Relaxed structures from a DFT study of interstitial O near the interface of amorphous Al2O3 on amorphous In3GaZn2O8

They can include metastable forms and reference structures, such as a clean host or a free molecule. Learned potentials proposed many of the starting structures, and made any amorphous part.

A periodic cell (Al52Ga10In30O159Zn20), relaxed in r2SCAN:
271
Lattice="11 0 0 0 11 0 0 0 26.1985" pbc="T T T"
O 7.555 9.474 0.238
O 0.346 10.065 0.211
In 8.245 3.522 0.407
In 2.563 3.745 0.641
O 5.553 7.161 0.627
Zn 6.968 0.236 0.827
Zn 3.614 0.335 0.782
O 9.227 5.184 1.027
O 5.985 3.19 1.148
Ga 5.736 5.269 1.056
In 3.478 7.45 1.11
In 9.408 9.114 1.077
O 1.327 7.729 1.165
O 3.857 5.22 1.414
In 0.091 6.033 1.424
Zn 0.053 2.435 1.629
O 9.188 2.243 1.717
O 3.275 9.668 1.736
O 3.286 2.041 1.902
Zn 1.342 9.722 1.964
O 1.044 3.988 2.277
O 5.845 0.101 2.422
O 9.436 7.498 2.401
O 0.86 0.803 2.562
O 8.836 10.535 2.553
Zn 8.448 5.741 2.729
In 5.33 2.113 2.78
O 6.52 5.634 2.764
O 3.934 7.255 3.178
Zn 4.105 5.178 3.423
Ga 10.311 0.112 3.487
Ga 2.331 1.572 3.47
Zn 8.861 2.736 3.538
O 0.554 6.519 3.62
O 0.218 9.45 3.612
In 4.272 9.464 3.571
O 7.157 1.97 3.933
O 9.425 4.511 4.029
Ga 10.167 7.74 4.113
In 7.243 10.704 4.145
O 4.713 3.521 4.166
O 6.127 8.925 4.241
O 3.534 0.387 4.251
In 0.63 4.445 4.321
Zn 2.299 7.126 4.289
O 10.039 1.506 4.607
In 6.37 6.878 4.592
O 2.642 5.295 4.834
O 1.756 2.602 4.889
O 8.507 7.127 4.996
O 2.912 8.741 5.199
Zn 1.143 9.504 5.359
In 6.282 2.901 5.606
O 8.805 10.174 5.564
O 6.814 5.011 5.715
O 10.8 8.117 5.885
Zn 4.272 0.534 6.023
O 6.299 0.513 5.96
In 8.928 4.989 6.073
In 3.073 3.955 6.274
O 0.097 4.856 6.318
O 5.085 6.904 6.28
In 9.13 1.052 6.465
Zn 1.128 1.621 6.499
O 4.467 2.418 6.577
O 8.099 2.953 6.736
In 8.827 8.413 6.821
O 1.117 10.689 6.831
Zn 0.335 6.59 7.062
In 3.85 8.294 7.097
Zn 5.807 5.474 7.367
O 10.573 2.008 7.512
O 4.245 10.349 7.596
O 9.315 6.436 7.654
O 2.083 2.825 7.765
O 1.72 7.812 7.816
O 7.093 8.746 7.929
In 6.391 10.759 7.963
O 4.127 4.7 8.133
Ga 0.855 9.508 8.182
O 8.323 0.549 8.366
In 3.995 2.487 8.655
In 7.747 2.773 8.848
O 10.098 9.186 8.755
O 5.931 1.667 8.886
O 6.798 4.781 8.93
In 0.337 3.007 9.114
O 4.312 8.077 9.178
Zn 8.593 5.589 9.259
O 9.416 3.845 9.727
Zn 2.152 7.557 9.743
In 6.454 8.147 9.83
O 1.734 9.652 9.816
In 3.892 10.089 9.876
O 3.166 1.064 9.989
In 9.236 0.071 10.149
In 4.723 5.136 10.165
O 6.022 10.201 10.221
Ga 10.035 8.064 10.291
O 10.826 1.333 10.385
O 1.797 3.729 10.43
O 8.398 7.213 10.38
O 0.372 6.875 10.501
Zn 1.428 0.39 10.7
O 4.614 3.121 10.654
Zn 5.953 1.501 10.903
O 7.935 1.654 10.87
O 3.011 6.378 10.932
O 5.939 6.539 11.069
Ga 2.99 2.65 11.436
O 9.809 9.514 11.496
In 1.293 5.366 11.736
In 9.172 2.939 11.896
O 3.675 9.465 11.985
Zn 7.745 6.394 12.127
O 2.108 1.307 12.336
O 10.822 3.985 12.412
In 4.358 7.283 12.365
O 4.384 4.995 12.527
O 7.895 4.533 12.635
O 5.321 1.13 12.689
O 3.113 4.199 12.757
O 6.084 8.425 12.817
Zn 5.472 10.231 12.751
O 10.044 1.377 13.292
Ga 9.903 8.934 13.271
O 8.662 7.562 13.455
Ga 0.839 1.427 13.616
O 0.619 8.385 13.679
In 2.463 9.479 13.66
O 0.937 5.656 13.927
Al 10.968 4.226 14.135
O 3.265 7.532 14.069
Ga 5.966 1.862 14.233
Al 7.502 4.147 14.319
O 7.774 2.333 14.387
O 5.725 3.693 14.471
Zn 3.967 4.411 14.512
In 7.125 8.488 14.601
O 1.338 10.963 14.607
O 1.026 2.921 14.68
O 6.41 10.483 14.676
O 9.434 9.891 14.812
Al 0.824 7.083 14.882
O 9.473 4.465 15.045
In 9.177 1.02 15.212
O 7.282 5.662 15.371
O 10.246 7.228 15.787
O 3.096 9.406 15.752
Al 8.987 5.962 15.936
Al 3.628 7.64 15.888
O 5.286 1.498 15.992
O 4.066 5.782 15.954
O 5.634 7.677 15.975
O 1.907 6.861 16.236
Al 6.197 0.016 16.331
O 3.062 3.521 16.272
Al 9.808 8.92 16.286
Al 1.848 10.532 16.302
Al 5.788 5.857 16.436
Al 1.26 2.645 16.451
O 10.434 2.071 16.633
O 8.121 8.418 16.624
Al 2.396 5.189 16.721
O 7.883 0.357 16.819
O 2.075 1.161 16.898
O 0.305 9.711 16.948
Al 4.601 2.847 16.96
O 0.69 4.3 17.025
O 5.75 4.187 17.281
Al 9.813 3.583 17.364
O 5.53 9.817 17.425
O 8.92 5.167 17.527
Al 6.579 8.262 17.512
O 8.072 2.88 17.796
O 3.84 7.754 17.878
O 6.648 6.415 17.99
Al 7.302 4.452 18.122
O 2.601 10.274 18.234
Al 7.938 1.233 18.351
Al 4.094 9.406 18.354
O 4.219 2.049 18.47
O 2.563 5.3 18.473
Al 2.563 1.157 18.73
Al 0.838 9.631 18.692
O 1.452 2.585 18.862
Al 2.707 6.965 18.972
Al 1.124 4.374 19.108
O 6.483 0.626 19.167
O 10.213 3.502 19.17
O 1.333 8.014 19.184
O 6.854 8.559 19.267
O 10.156 9.105 19.295
O 9.341 0.905 19.382
O 0.054 5.765 19.452
O 0.787 0.217 19.581
Al 10.9 1.868 19.561
Al 7.227 6.826 19.713
O 7.521 4.746 19.878
Al 10.67 7.451 19.925
Al 5.085 1.569 19.977
Al 9.449 5.045 19.96
O 8.937 6.817 20.056
O 4.537 9.379 20.146
Al 6.385 10.018 20.294
Al 9.482 10.372 20.279
O 3.358 0.904 20.417
O 3.431 6.8 20.569
O 1.831 4.338 20.929
O 5.934 6.411 20.878
O 5.919 2.856 20.976
O 7.971 10.243 21.085
O 0.428 1.918 21.304
Al 6.138 4.655 21.323
Al 4.828 7.789 21.309
O 5.572 0.388 21.392
Al 0.949 0.204 21.482
Al 3.795 10.503 21.492
O 9.847 4.638 21.64
O 0.154 7.439 21.639
O 2.077 9.841 21.561
Al 2.943 5.518 21.668
O 10.408 10.415 21.758
O 6.168 8.806 21.98
Al 1.366 3.111 22.107
O 4.362 4.588 22.215
Al 6.506 1.696 22.311
Al 1.697 8.171 22.405
Al 0.113 5.766 22.54
O 3.622 8.29 22.595
O 8.167 2.296 22.698
Al 7.551 9.592 22.669
O 7.18 4.864 22.834
O 1.888 6.321 22.832
O 2.758 2.418 23.012
Al 8.815 4.097 22.98
O 3.979 10.925 23.305
O 0.639 4.06 23.354
O 1.009 0.426 23.451
Al 4.136 3.408 23.518
O 8.966 8.906 23.488
Al 10.438 10.005 23.452
O 7.022 0.093 23.582
O 5.582 2.396 23.693
O 9.807 5.89 23.777
Al 2.646 0.865 23.892
O 0.733 8.813 23.874
O 4.981 6.432 24.087
Al 6.531 5.761 24.24
Al 4.12 7.902 24.223
Al 8.53 1.502 24.271
Al 9.224 7.38 24.429
Al 5.404 10.797 24.364
O 9.822 0.326 24.586
O 9.33 3.361 24.61
O 5.36 9.093 24.828
O 7.529 7.113 24.851
Al 0.054 3.855 24.979
O 3.994 3.389 25.3
Al 0.525 0.609 25.374
O 2.794 8.038 25.356
O 2.343 0.618 25.569
Al 5.671 2.58 25.597
O 6.575 4.606 25.581
Al 1.001 8.403 25.634
O 7.45 1.782 25.665
O 5.177 0.763 25.838
O 10.244 7.763 25.81
Al 6.525 8.209 25.837
O 0.454 2.336 25.869
O 1.001 4.962 25.977

A periodic cell (Al52Ga10In30O159Zn20), relaxed in r2SCAN:
271
Lattice="11 0 0 0 11 0 0 0 26.1985" pbc="T T T"
O 7.54 9.475 0.248
O 0.336 10.07 0.21
In 8.248 3.523 0.385
In 2.552 3.743 0.637
O 5.551 7.162 0.633
Zn 6.937 0.239 0.812
Zn 3.599 0.338 0.766
O 9.223 5.185 1.02
Ga 5.731 5.269 1.048
In 3.471 7.452 1.101
In 9.399 9.117 1.074
O 5.971 3.194 1.152
O 1.319 7.732 1.165
O 3.851 5.216 1.417
In 0.087 6.031 1.417
Zn 0.048 2.422 1.626
O 9.18 2.246 1.708
O 3.271 9.675 1.735
O 3.29 2.036 1.91
Zn 1.335 9.723 1.955
O 1.039 3.977 2.279
O 5.85 0.113 2.434
O 9.438 7.498 2.404
O 0.859 0.791 2.571
O 8.849 10.529 2.568
Zn 8.45 5.736 2.717
In 5.328 2.125 2.794
O 6.519 5.628 2.765
O 3.944 7.259 3.167
Zn 4.114 5.179 3.416
Ga 10.315 0.101 3.517
Ga 2.337 1.547 3.468
Zn 8.865 2.743 3.525
O 0.559 6.508 3.623
O 0.232 9.441 3.623
In 4.287 9.464 3.557
O 7.159 1.979 3.939
O 9.433 4.516 4.025
Ga 10.184 7.737 4.111
In 7.262 10.71 4.145
O 4.702 3.524 4.214
O 6.146 8.936 4.229
O 3.557 0.381 4.267
In 0.638 4.431 4.329
Zn 2.308 7.118 4.272
O 10.039 1.523 4.606
In 6.391 6.89 4.568
O 2.644 5.29 4.829
O 1.774 2.577 4.89
O 8.523 7.135 5.003
O 2.94 8.719 5.199
Zn 1.17 9.485 5.353
O 8.86 10.181 5.547
In 6.322 2.882 5.634
O 6.835 4.997 5.694
O 10.831 8.101 5.895
Zn 4.319 0.512 6.031
O 6.361 0.518 5.998
In 8.94 5.012 6.065
In 3.159 3.895 6.192
O 0.089 4.825 6.337
O 5.14 6.932 6.27
In 9.139 1.059 6.467
Zn 1.209 1.562 6.511
O 4.524 2.376 6.623
O 8.147 2.97 6.768
In 8.857 8.427 6.815
O 1.253 10.633 6.844
Zn 0.366 6.567 7.067
In 3.856 8.271 7.093
Zn 5.841 5.479 7.325
O 10.654 1.836 7.557
O 4.289 10.325 7.608
O 2.123 2.855 7.721
O 9.336 6.453 7.654
O 1.749 7.762 7.866
O 7.128 8.8 7.91
In 6.392 10.831 8.043
O 4.163 4.717 8.085
Ga 0.9 9.473 8.195
O 8.333 0.572 8.386
In 4.006 2.527 8.706
O 10.14 9.192 8.792
In 7.76 2.782 8.874
O 6.81 4.862 8.944
O 5.944 1.746 8.999
In 0.369 3.055 9.017
O 4.314 8.025 9.182
Zn 8.647 5.604 9.266
O 9.453 3.856 9.664
Zn 2.263 7.503 9.81
In 6.504 8.111 9.755
O 1.746 9.667 9.831
In 3.876 10.139 9.823
O 3.133 1.097 9.957
In 9.235 0.042 10.148
In 4.798 5.232 10.064
O 6.018 10.111 10.218
Ga 10.142 8.071 10.339
O 10.768 1.402 10.439
O 1.695 3.763 10.423
O 8.48 7.233 10.377
O 0.508 6.92 10.62
Zn 1.407 0.432 10.676
O 4.511 3.289 10.705
O 7.973 1.697 10.912
O 3.186 6.321 11.061
O 5.996 6.576 11.13
Zn 6.088 2.214 11.259
Ga 2.886 2.754 11.532
O 9.838 9.522 11.532
In 9.48 2.777 11.79
In 1.388 5.354 11.888
O 3.684 9.498 11.931
Zn 7.784 6.585 12.147
O 2.052 1.281 12.315
In 4.474 7.493 12.312
Zn 5.603 10.357 12.298
O 6.598 4.084 12.353
O 10.717 4.153 12.529
O 8.022 4.583 12.561
O 5.316 1.169 12.682
O 2.843 4.082 12.812
O 6.216 8.614 12.751
Ga 9.925 8.966 13.324
O 10.077 1.384 13.365
O 8.655 7.6 13.531
Ga 0.89 1.403 13.697
O 0.622 8.367 13.74
In 2.494 9.452 13.654
O 3.388 7.53 14.007
O 0.963 5.659 14.08
Al 7.026 4.034 14.161
Al 0.01 4.214 14.254
Ga 5.885 1.615 14.369
O 7.639 2.366 14.416
Zn 3.635 4.248 14.46
O 5.376 3.498 14.612
In 7.107 8.676 14.613
O 1.363 10.906 14.607
O 1.021 2.872 14.775
O 9.395 9.935 14.83
O 6.432 10.66 14.783
Al 0.73 7.094 14.989
In 9.131 1.118 15.257
O 9.639 4.398 15.324
O 7.207 5.505 15.266
O 3.11 9.373 15.736
O 10.145 7.238 15.834
O 4.019 5.756 15.895
Al 8.907 5.91 15.906
Al 3.642 7.617 15.857
O 5.635 7.653 15.917
O 5.254 1.441 16.162
O 3.001 3.521 16.341
O 1.907 6.918 16.26
Al 9.747 8.956 16.319
Al 1.862 10.495 16.306
Al 5.736 5.821 16.388
Al 6.238 0.036 16.504
Al 1.257 2.639 16.579
O 8.044 8.5 16.618
O 10.428 2.062 16.719
Al 2.381 5.218 16.726
O 7.945 0.364 16.893
O 2.086 1.124 16.888
O 0.293 9.694 16.935
Al 4.575 2.877 16.956
O 0.69 4.347 17.064
Al 9.797 3.679 17.239
O 5.71 4.208 17.303
O 5.509 9.772 17.447
Al 6.527 8.226 17.51
O 8.847 5.238 17.559
O 8.047 2.918 17.768
O 3.854 7.731 17.881
O 6.603 6.421 17.959
Al 7.266 4.469 18.121
O 2.589 10.249 18.228
Al 7.946 1.299 18.384
Al 4.073 9.38 18.365
O 4.176 2.102 18.497
O 2.554 5.319 18.478
Al 2.554 1.153 18.715
Al 0.818 9.635 18.679
O 1.427 2.591 18.776
Al 2.689 6.976 18.97
O 6.455 0.644 19.129
O 10.197 3.542 19.121
Al 1.084 4.399 19.06
O 1.318 8.03 19.193
O 6.827 8.548 19.269
O 10.129 9.123 19.278
O 9.315 0.948 19.431
O 0.769 0.232 19.543
Al 10.873 1.9 19.503
O 0.039 5.795 19.455
Al 7.204 6.82 19.706
O 7.483 4.765 19.878
Al 9.431 5.059 19.924
Al 10.642 7.469 19.923
Al 5.057 1.589 19.966
O 8.912 6.83 20.055
O 4.519 9.381 20.152
Al 6.366 10.017 20.279
Al 9.462 10.39 20.271
O 3.33 0.902 20.413
O 3.41 6.816 20.57
O 1.816 4.336 20.9
O 5.912 6.421 20.882
O 5.901 2.866 20.973
O 7.949 10.244 21.072
O 0.427 1.933 21.254
Al 6.119 4.666 21.316
Al 4.809 7.795 21.31
Al 0.936 0.22 21.438
O 5.56 0.398 21.372
Al 3.776 10.507 21.485
O 9.821 4.648 21.619
Al 2.92 5.517 21.643
O 0.123 7.462 21.639
O 2.057 9.851 21.555
O 10.397 10.432 21.742
O 6.144 8.815 21.992
Al 1.351 3.118 22.083
O 4.341 4.598 22.212
Al 6.486 1.708 22.298
Al 1.678 8.175 22.393
Al 0.086 5.774 22.515
O 3.6 8.297 22.597
O 8.149 2.297 22.689
Al 7.538 9.594 22.658
O 7.162 4.864 22.831
O 1.862 6.322 22.808
O 2.74 2.426 23.003
Al 8.8 4.097 22.962
O 0.617 4.059 23.334
O 3.966 10.933 23.296
O 0.985 0.441 23.44
Al 10.435 10.018 23.434
Al 4.118 3.414 23.511
O 8.958 8.916 23.478
O 7.013 0.097 23.579
O 5.564 2.399 23.689
O 9.796 5.897 23.768
Al 2.625 0.87 23.875
O 0.724 8.824 23.87
O 4.971 6.439 24.102
Al 6.522 5.765 24.235
Al 4.106 7.908 24.219
Al 8.502 1.489 24.257
Al 9.217 7.389 24.416
Al 5.389 10.801 24.353
O 9.805 0.327 24.581
O 9.317 3.366 24.6
O 7.521 7.119 24.846
O 5.343 9.101 24.834
Al 0.045 3.857 24.962
O 3.982 3.393 25.297
Al 0.509 0.615 25.36
O 2.781 8.04 25.356
O 2.329 0.622 25.556
Al 5.659 2.587 25.592
O 6.566 4.607 25.578
Al 0.988 8.409 25.627
O 7.434 1.787 25.659
O 5.167 0.764 25.835
O 10.234 7.767 25.805
Al 6.514 8.211 25.831
O 0.442 2.34 25.866
O 0.993 4.958 25.972

A periodic cell (Al52Ga10In30O159Zn20), relaxed in r2SCAN:
271
Lattice="11 0 0 0 11 0 0 0 26.1985" pbc="T T T"
O 0.33 10.086 0.208
O 7.533 9.488 0.254
In 8.229 3.536 0.39
In 2.545 3.75 0.644
O 5.529 7.176 0.615
Zn 6.927 0.254 0.814
Zn 3.595 0.353 0.78
O 9.24 5.19 0.993
Ga 5.72 5.285 1.033
O 5.966 3.203 1.145
In 3.457 7.472 1.099
In 9.39 9.125 1.089
O 1.309 7.754 1.159
O 3.846 5.225 1.416
In 0.095 6.045 1.412
Zn 0.022 2.428 1.634
O 9.151 2.264 1.72
O 3.26 9.691 1.742
O 3.284 2.044 1.926
Zn 1.322 9.748 1.964
O 1.024 3.991 2.262
O 5.838 0.154 2.429
O 9.443 7.503 2.411
O 0.829 0.807 2.584
O 8.852 10.542 2.577
O 6.545 5.638 2.719
Zn 8.479 5.722 2.703
In 5.334 2.157 2.803
O 3.917 7.273 3.158
Zn 4.102 5.204 3.42
Ga 2.322 1.54 3.475
Zn 8.851 2.75 3.544
Ga 10.298 0.106 3.564
O 0.564 6.528 3.616
O 0.236 9.457 3.644
In 4.271 9.458 3.573
O 7.151 1.988 3.981
O 9.436 4.522 4.029
Ga 10.197 7.753 4.126
O 6.169 8.924 4.116
In 7.257 10.711 4.138
O 4.697 3.547 4.217
O 3.483 0.341 4.297
In 0.635 4.449 4.309
Zn 2.304 7.131 4.299
In 6.454 6.906 4.503
O 10.019 1.54 4.64
O 2.637 5.294 4.818
O 1.754 2.588 4.882
O 8.555 7.171 5.022
O 2.946 8.716 5.239
Zn 1.196 9.526 5.369
O 6.882 5 5.601
O 8.85 10.212 5.563
In 6.289 2.888 5.66
O 6.271 0.425 5.945
O 10.869 8.128 5.917
Zn 4.26 0.465 6.067
In 8.958 4.984 6.096
In 3.124 3.876 6.175
O 5.153 6.96 6.163
O 0.112 4.851 6.307
In 9.101 1.117 6.517
Zn 1.14 1.612 6.514
O 4.484 2.341 6.596
In 8.892 8.446 6.838
O 8.027 2.982 6.892
O 1.211 10.68 6.874
Zn 0.392 6.578 7.062
In 3.89 8.215 7.124
Zn 5.889 5.541 7.2
O 10.594 2.06 7.499
O 9.395 6.452 7.655
O 4.27 10.252 7.668
O 2.125 2.816 7.752
O 1.81 7.745 7.895
In 6.44 10.72 7.946
O 4.18 4.729 7.953
O 7.168 8.702 7.985
Ga 0.965 9.464 8.196
O 8.366 0.423 8.346
In 4.005 2.544 8.683
O 6.811 5.044 8.824
O 10.231 9.139 8.818
O 5.906 1.61 8.866
In 7.547 2.916 9.043
In 0.37 3.015 9.125
Zn 8.683 5.617 9.246
O 4.472 7.875 9.211
O 9.382 3.842 9.766
In 4.776 5.516 9.833
O 1.878 9.646 9.818
Zn 2.203 7.509 9.869
In 6.629 8.159 9.938
In 3.978 10.082 9.884
In 9.383 0.032 10.077
O 3.374 1.143 10.153
O 6.067 10.2 10.201
O 10.96 1.295 10.321
O 1.905 3.669 10.401
O 8.526 7.197 10.437
Ga 10.182 8.027 10.371
O 4.637 3.522 10.59
O 0.506 6.823 10.63
Zn 1.556 0.39 10.713
Zn 6.127 1.222 10.942
O 8.087 1.514 10.881
O 6.049 3.256 10.957
O 3.171 6.34 11.077
O 6.031 6.508 11.191
O 9.928 9.504 11.523
Ga 3.053 2.623 11.586
In 9.213 2.903 11.909
In 1.471 5.214 11.866
O 3.701 9.484 11.997
Zn 7.875 6.344 12.155
In 4.505 7.437 12.346
O 2.101 1.206 12.383
O 10.88 3.913 12.462
O 5.2 1.188 12.701
O 8.08 4.54 12.716
O 6.218 8.591 12.728
O 2.965 3.978 12.839
Zn 5.404 10.313 12.925
O 10.014 1.368 13.336
Ga 9.924 8.947 13.298
O 8.694 7.56 13.484
Ga 0.828 1.402 13.647
In 2.428 9.442 13.648
O 0.618 8.332 13.721
O 0.931 5.606 14.029
O 3.377 7.509 14.017
Ga 5.868 2.018 14.182
Al 10.967 4.169 14.196
O 5.671 3.868 14.273
Al 7.489 4.17 14.322
O 7.689 2.369 14.447
Zn 3.826 4.422 14.404
In 7.16 8.519 14.595
O 1.277 10.896 14.607
O 6.353 10.462 14.702
O 0.958 2.84 14.775
O 9.395 9.888 14.829
Al 0.757 7.049 14.939
In 9.141 1.05 15.239
O 9.508 4.409 15.203
O 7.298 5.656 15.389
O 3.082 9.379 15.716
O 5.245 1.569 15.936
O 4.047 5.759 15.9
O 10.213 7.224 15.851
Al 3.639 7.626 15.859
O 5.628 7.67 15.937
Al 8.975 5.952 16.003
O 1.918 6.882 16.225
Al 6.139 0.069 16.319
O 3.016 3.52 16.293
Al 9.776 8.93 16.315
Al 1.829 10.5 16.287
Al 5.763 5.846 16.402
Al 1.239 2.623 16.545
O 8.091 8.431 16.639
O 10.402 2.031 16.725
Al 2.375 5.19 16.699
O 7.829 0.381 16.81
O 2.083 1.121 16.881
O 0.286 9.698 16.949
Al 4.542 2.861 16.966
O 0.658 4.321 17.036
O 5.723 4.181 17.242
Al 9.778 3.605 17.32
O 5.492 9.839 17.404
Al 6.534 8.27 17.494
O 8.887 5.191 17.602
O 8.035 2.896 17.788
O 3.847 7.746 17.865
O 6.599 6.414 17.976
Al 7.255 4.457 18.127
O 2.583 10.244 18.226
Al 7.91 1.248 18.346
Al 4.082 9.398 18.353
O 4.197 2.031 18.462
O 2.544 5.307 18.453
Al 2.536 1.128 18.717
Al 0.822 9.626 18.687
O 1.428 2.583 18.775
Al 2.692 6.968 18.953
Al 1.086 4.385 19.07
O 6.458 0.632 19.166
O 10.195 3.512 19.15
O 1.313 8.009 19.176
O 6.81 8.566 19.251
O 10.136 9.114 19.288
O 9.31 0.906 19.374
O 0.031 5.777 19.449
O 0.778 0.228 19.547
Al 10.87 1.872 19.506
Al 7.191 6.833 19.699
O 7.472 4.751 19.88
Al 9.418 5.054 19.921
Al 10.64 7.457 19.917
Al 5.056 1.569 19.976
O 8.902 6.827 20.035
O 4.511 9.384 20.145
Al 6.357 10.022 20.289
Al 9.451 10.377 20.27
O 3.325 0.904 20.412
O 3.409 6.806 20.554
O 1.815 4.33 20.894
O 5.908 6.423 20.875
O 5.883 2.861 20.972
O 7.944 10.24 21.078
O 0.418 1.93 21.255
Al 6.111 4.665 21.316
Al 4.8 7.794 21.305
O 5.542 0.392 21.389
Al 0.929 0.22 21.455
O 2.045 9.847 21.547
Al 3.764 10.502 21.489
O 9.808 4.66 21.618
Al 2.913 5.518 21.64
O 0.114 7.459 21.633
O 10.386 10.438 21.742
O 6.139 8.813 21.98
Al 1.34 3.119 22.084
O 4.334 4.601 22.207
Al 6.476 1.705 22.304
Al 1.666 8.178 22.393
Al 0.074 5.778 22.519
O 3.592 8.301 22.586
O 8.139 2.303 22.684
Al 7.524 9.598 22.664
O 7.153 4.872 22.827
O 1.855 6.324 22.8
O 2.732 2.435 23.003
Al 8.787 4.101 22.958
O 0.603 4.064 23.331
O 3.947 10.933 23.301
O 0.984 0.445 23.437
Al 10.419 10.024 23.436
Al 4.11 3.423 23.512
O 8.947 8.922 23.48
O 6.997 0.103 23.574
O 5.553 2.405 23.688
O 9.79 5.907 23.774
Al 2.619 0.884 23.884
O 0.711 8.829 23.865
O 4.962 6.448 24.079
Al 6.513 5.777 24.229
Al 4.1 7.917 24.214
Al 8.506 1.514 24.259
Al 9.208 7.397 24.424
Al 5.377 10.811 24.353
O 9.8 0.34 24.576
O 9.305 3.373 24.593
O 7.511 7.13 24.846
O 5.342 9.108 24.822
Al 0.032 3.873 24.966
O 3.973 3.401 25.297
O 2.773 8.057 25.347
Al 0.499 0.629 25.367
O 2.32 0.648 25.565
Al 5.649 2.592 25.591
O 6.556 4.62 25.57
Al 0.979 8.428 25.627
O 7.426 1.797 25.654
O 5.154 0.773 25.831
O 10.223 7.787 25.807
Al 6.507 8.226 25.833
O 0.417 2.353 25.87
O 0.999 4.972 25.96
